Calculated properties

Crystal; Case; Theory; Remark; Result
reaction Si(CH3)2(OC(CF3)(CHC(CF3)(O)))* → hfac* + Si(CH3)2* on Ru(0001); hfac: hexafluoroacetylacetonate; RPBE//rev-vdW-DF2; -; activation energy from the adsorbed reactant 0.37 eV
B + Xe system (two neutral atoms in free space); lowest-energy spin-unrestricted solution found; scalar-relativistic r²SCAN; -; "expectation value of S² at a separation of 1.6 Å 3.76; expectation value of S² at a separation of 1.8 Å 0.76; expectation value of S² at a separation of 2 Å 0.76; expectation value of S² at a separation of 2.2 Å 0.76; expectation value of S² at a separation of 2.4 Å 0.76; expectation value of S² at a separation of 2.6 Å 0.76"
oxygen vacancy (V_O) in amorphous indium zinc oxide with In:Zn = 1:2; -; DD-PBE0; "a learned potential made the glass; not checked against measurements; only 12 of 28 sites gave a value; in r2SCAN it would probably ionise first at most sites; a larger cell would probably lower r2SCAN's barrier at most sites"; σ of the lowest one-hop vacancy barrier over sites, charge 0 0.75 eV
bare (111) face of copper; butyltrihydroxysilane adsorbed, lateral cell area: 0.88 nm²; r²SCAN+rVV10; crowded by its periodic images; "shortest distance from the molecule's O to the surface's Cu 2.18 Å; net Bader charge of the adsorbed molecule -0.07 e"
amorphous HfO2 with 6.7 OH/nm²; "reaction MoCl5 → MoCl4* + Cl* at a full inhibitor layer of (dimethylamino)trimethylsilane (bound by SiMe3(NMe2) + H* → SiC3H9* + C2H7N; 2.5 per nm²), lateral cell area: 1.19 nm²"; r²SCAN+rVV10; "not checked against measurements; one patch of a glass that a learned potential made"; "apparent barrier (transition state vs. separated reactants) 0.33 eV; activation energy from the adsorbed state 1.06 eV; ΔE‡ shift of the TS level by the inhibitor (inhibited − uninhibited, best site on each) 2.90 eV; energy of the adsorbed products relative to the separated reactants 0.09 eV"
substitutional N at the O site in low-density amorphous InGaZnO4 (ρ = 5.53 g/cm³); original O-site coordination: 1 Ga + 3 In at 1.87, 2.11, 2.24 and 2.42 Å, respectively; HSE; "a learned potential made the glass; not checked against measurements, and a related check on crystals missed; a single hole may be bound too weakly; one site in one model; includes a lasting rearrangement of the glass"; "donor level (+/0) below Ec 0.16 eV; donor level (+/0) above Ev 2.25 eV"
Si-terminated tetragonal WSi2(112) with one W atom 1.2 Å below the surface replaced by Cu; -; RPBE on rescaled rev-vdW-DF2 geometries; the same calculation in rev-vdW-DF2 missed its lab check on pure metals; "energy to replace one tungsten atom with copper using the elemental solids as reservoirs 1.91 eV; energy change on moving the impurity to this site from an equivalent site 5.1 Å below the surface -0.39 eV"
gas-phase reaction AlMe2(NHiPr) → AlMe2 + NHiPr; -; a collision-limit estimate on r²SCAN-D4//PBE0-D3(BJ); not checked against measurements; "log10(k∞,max/s⁻¹) at 200 °C -24.8; log10(k∞,max/s⁻¹) at 300 °C -17.0; log10(k∞,max/s⁻¹) at 400 °C -11.5"
borophosphosilicate glass with a 3:2:14 molar ratio of boron to phosphorus to silicon (model composition Si28B6P4O75); one H2 molecule, in the ring of 5 Si, 1 B, 1 P and 7 O atoms forming one cell's bottleneck, centered 2.27 Å from the closest atom of the undeformed glass, with a closest contact of 2.39 Å between H and O; PBE0-D3(BJ) on r²SCAN+rVV10 geometries; "not checked against measurements; the glass is a bond-switching model; one of the path's saddles is unconfirmed, so the barrier may be too low"; "activation energy for permeation, from the gas phase to the top of the easiest path through the glass 0.17 eV; activation energy for diffusion, from the most stable site to the top of the easiest path through the glass 0.32 eV"
atomic N on the Si-terminated hexagonal MoSi2(10-11) surface; 1.4 N atoms/nm², most stable site; r²SCAN+rVV10 on rescaled rev-vdW-DF2 geometries; the same calculation in rev-vdW-DF2 missed its lab check on pure metals; Ead of N with μ_N = E(NH3) − (3/2) E(H2) (gas-phase molecules, negative if exothermic) 0.45 eV
CH2-bridged OSG (SiCOH) with CH2 at 25% of the bridging sites (modeled as Si32C16O48H32); one CO molecule; r²SCAN on r²SCAN+rVV10 geometries; "not checked against measurements; the glass is a bond-switching model"; dissolution energy at the most favourable site (referenced to the free gas, negative for binding, 5-cell median) -0.10 eV
SiH3CH3 on the mixed silicon/titanium-terminated Ti5Si3 (0001) surface; -; r²SCAN+rVV10//rev-vdW-DF2; "the same calculation in rev-vdW-DF2 missed its lab check on binding energies; run without spin, with rev-vdW-DF2's change with spin added; the program warned about an electronic state"; "ΔG_ads (harmonic approximation, 200 °C, 10 Pa) -1.40 eV; ΔG_ads (harmonic approximation, 300 °C, 10 Pa) -1.14 eV; ΔG_ads (harmonic approximation, 400 °C, 10 Pa) -0.88 eV"